Calculations on the (10-12) surface of Ge3TeSe2 (P3m1) with r2SCAN+rVV10 yield a surface formation energy of 0.35 J/m².
Calculations on the (1 0 0) Mg$_2$CdZnS$_4$ surface (Pmn2$_1$, no. 31) with r2SCAN yield a surface formation energy of 0.56 J/m².